DFT results

Formula  Symmetry  Functional  Colour CIELAB (L*)  Colour CIELAB (a*)  Colour CIELAB (b*)  Colour CIELAB (C*)
BaAg2Ga6  Immm  r²SCAN  82  -1  1  1
Al5La3  Cmcm, #63  r²SCAN  78  -1  2  2
SnGa5Mg7  Imm2, #44  r²SCAN  93  0.00  0.00  1
Pt4CuS8  R-3m, #166  r²SCAN  70  1  -3  3
Pd2DySi  Pnma, #62  r²SCAN  78  -1  6  6
SnAu2Ca5  I4/mcm, #140  r²SCAN  79  -1  4  4
GaSm3C  Pm-3m, #221  r²SCAN  75  4  -5  6
IrTi3O  Cmcm, #63  r²SCAN  77  0.00  3  3